{"compound": "Pd3PtS8", "space_group": "C2/m", "method": "DFT (PBEsol)", "calculated band gap [eV]": 0.00}